crystal	space group	case	method	remark	result
alpha-Al2O3	R-3c, rhombohedral	substitutional Pd impurity at the Al site, net charge +1 e	r²SCAN + T-matrix	not checked against measurements; the defect's scattering is probably a little low; a charged defect's resonance can depend on the cell's size	f_res,min from the phonon scattering phase shifts, sharp or broad resonance 9.0 THz
gaseous MnCp(CO)2(CNMe)	-	name: dicarbonyl(cyclopentadienyl)(methyl isocyanide)manganese	G0W0@ωB97X-D3(BJ)//ωB97X-D3(BJ)	not checked against measurements	BE of occupied level 13 (levels counted from the highest, degeneracies grouped) 15.3 eV; BE of occupied level 14 (levels counted from the highest, degeneracies grouped) 16.4 eV; BE of occupied level 15 (levels counted from the highest, degeneracies grouped) 17.6 eV; BE of occupied level 16 (levels counted from the highest, degeneracies grouped) 17.6 eV; BE of occupied level 17 (levels counted from the highest, degeneracies grouped) 18.0 eV; BE of occupied level 18 (levels counted from the highest, degeneracies grouped) 18.3 eV
gas-phase reaction e⁻ + WCl5·THF → [WCl4·THF]⁺ + Cl + 2 e⁻	-	thf: tetrahydrofuran	ωB97M-V//ωB97X-D3(BJ)	not checked against measurements	thermodynamic energy threshold E_thr at 0 K 10.06 eV
the transition state of the gas-phase ligand exchange ZnCl2 + SiH(CH3)3 → ZnHCl + SiCl(CH3)3	-	singlet path	ωB97X-D3(BJ)	-	r(Si–Cl) for the bond being formed 2.52 Å; Mayer bond order (MBO) of the Si–Cl bond being formed 0.47
the reaction Ti(cyclo[CCHCHCHCH])(Cp)* → Ti(Cp)* + cyclo[CCHCHCHCH]* on Si-terminated TiSi(210) (axes b < c < a)	-	-	harmonic transition-state theory on optB88-vdW//rev-vdW-DF2	the same calculation in rev-vdW-DF2 missed its lab check on barriers; an adsorbate's ring lies on the surface, and has nearly left its metal	log10 of the forward rate coefficient in s⁻¹ at 200 °C 8.6; log10 of the forward rate coefficient in s⁻¹ at 300 °C 9.3; log10 of the forward rate coefficient in s⁻¹ at 400 °C 9.8
gaseous Sc(iPr)Cl2	-	name: dichloro(isopropyl)scandium	ωB97M-V//ωB97X-D3(BJ)	-	ΔE_relax (cation, neutral geometry → rearranged cation geometry) -0.78 eV; E(anion, rearranged minimum) − E(anion, neutral geometry) -0.47 eV
SiH3CH3(a) → CH3(a) + SiH3(a) on Si-terminated Mo3Si(110) with 3.7 adsorbed N(CH3)2 per nm²	-	slab area 1.35 × 10⁻¹⁴ cm² per cell	harmonic transition-state theory on optB88-vdW//rev-vdW-DF2	the same calculation in rev-vdW-DF2 missed its lab check on clean surfaces' barriers; the layer rearranges into a higher form than its reference, and a lower one may exist; the search may have missed a lower arrangement of the layer	log10 of the forward rate coefficient in s⁻¹ at 200 °C -1.8; log10 of the forward rate coefficient in s⁻¹ at 300 °C 0.7; log10 of the forward rate coefficient in s⁻¹ at 400 °C 2.5; lg(k_rev/s⁻¹) at 300 °C, site-normalised, unit coverages 7.7; log10 of the reactive sticking coefficient at 300 °C, neglecting site blocking by the layer -7.4
a-Ga-Zn-O (cation ratio Ga:Zn = 1:2)	-	Zn atom (with a share of the trapped electrons; neighbours O at 1.94, 2.02 and 2.20 Å; nearest metal Ga at 2.60 Å; 1.49 Å from the defect) at an O vacancy (charge 0; the missing O was bonded to 1 Ga and 3 Zn; nearest metals Zn at 1.5 Å, Ga at 1.7 Å, Zn at 2.2 Å, Zn at 2.2 Å and Zn at 3.3 Å)	LAK ΔSCF on r²SCAN geometries	not checked against measurements; a learned potential made the glass	ΔBE(Zn 2p) relative to the Zn mean in the defect-free film -0.10 eV
Si-terminated bare CoSi2(111) surface (outermost trilayer Si-Co-Si)	-	I atom (in I3Ti; bonded to Ti, and to Co and Si of the surface) of reacted TiI4 (split into I3Ti (on Co and Si) and I (on Co and Si)), adsorbate coverage of 0.91 per nm²	RPBE ΔSCF on r²SCAN+rVV10 geometries	its lab check passed, but had no case like this; other products may be lower	binding energy of the I 3d5/2 photoemission line (zero at the Fermi level, calibrated using one measured line) 619.64 eV
rutile GeO2	-	substitutional Hg impurity at the Ge site, charge +1, spin 1/2, about D2h symmetry, nucleus: Ge with 6 O at 1.84 to 1.92 Å, 2.96 Å from the atom with the most spin, mean of 2 alike	r²SCAN on HSE06 geometries	-	⁷³Ge quadrupolar coupling constant -19.9 MHz; spin-up minus spin-down electron count in the atom's Voronoi cell 0.000 electrons
intermediate in the aqueous cleavage of the Si-N bond of SiF3-NHSi(CH3)3 (a cluster model of SiCN) by HF with H3O⁺	-	3 further explicit waters, etchant at 1 mol/L, its parts already together, associative path; at this point: adduct	B3LYP-D4/C-PCM	-	distance between the central Si and the leaving N 1.898 Å
wurtzite AlN	P63mc, hexagonal	substitutional K impurity at the Al site, charge -2, atom: Al with 5 N at 1.92 to 2.19 Å, 4.6 Å from the defect	HSE06 ΔSCF on r²SCAN geometries	such values missed their lab check, which had only other elements	ΔEB(Al 2p) relative to the perfect crystal -0.60 eV
substrate-free graphene	-	one impact of a neutral 50 eV Ar atom, normal impact, aim point at in-plane distances of 0.76 and 0.86 Å from two outermost-layer C atoms, sample at 0 K, depths referenced to the topmost host atom, negative outward	r²SCAN molecular dynamics	one trajectory, not a mean	depth of the projectile at t = 29.4 fs -0.08 Å; depth of the projectile at t = 43.2 fs 0.57 Å; depth of the projectile at t = 73.1 fs 1.76 Å; depth of the projectile at t = 101.5 fs 3.02 Å; depth of the projectile at t = 133.1 fs 4.84 Å; depth of the projectile at t = 153.3 fs 6.10 Å
hydroxylated α-cristobalite SiO2(101) (single silanols, 4.9 OH/nm²)	-	O atom (in C2H5OSb; bonded to C and Sb) of the adsorbed product of the step O-Sb(OEt)2* + H → O-Sb(OEt)* + EtOH (earlier: Sb(OEt)3 binds at O-H and loses OEt as EtOH), adsorbate coverage of 0.61 per nm²	r²SCAN on r²SCAN+rVV10 geometries	the product may have lower forms; less sure, as electrons probably drifted into a level that the hole pulls down	Bader charge of O with the core hole (hole charge included) -0.70 e; number of electrons gained by the adsorbate on core-hole formation from Bader analysis, which overestimates the charge transfer 0.15
beta-Si3N4	-	complex of a N vacancy and a substitutional Ti impurity at the Si site, N site with 3 Si ligands, mean bond length 1.73 Å, net spin moment 0 μB when the charge is +3 and 1 μB when it is +2, metastable geometry at charge +3	HISS	one charge is never the lowest (negative U)	ΔQ (+3/+2) 3.14 amu^½ Å; ΔR_max between charge states +3 and +2 0.53 Å
B(ads) on the W (100) facet	-	1.2 B atoms per nm², energetically preferred site	rev-vdW-DF2	-	maximum atomic displacement d_max in the host 0.37 Å; lattice distortion energy of the host 0.62 eV